First-principles data

| Compound | Symmetry | System | Method | Result |
|---|---|---|---|---|
| ZnRu3 | P-6m2 | (10-10)-plane biaxial strain: +2% | r2SCAN+SOC | electronic DOS in a window of about ±0.2 eV centered on the Fermi energy 0.580 states/eV per atom; Fermi velocity averaged over the Fermi surface 5.022 10⁵ m/s |
| delafossite copper indium oxide | - | - | DFT (r2SCAN) | lowest zone-centre optic mode frequency (negative when imaginary) 127.4 cm⁻¹ |
| ordered Sc0.5In0.5N | P4/nmm | - | DFT (PBEsol) | elastic tensor component C13 131.1 GPa; elastic tensor component C33 317.5 GPa; elastic tensor component C44 135.7 GPa; isotropic Poisson ratio (VRH) 0.240; polycrystalline longitudinal elastic wave velocity v_l 7.375 km s⁻¹; speed of sound (shear waves, polycrystal) 4.313 km s⁻¹ |
| AlGa2InP4 | I-42m | - | DFT (r2SCAN) | calculated energy gap 1.86 eV |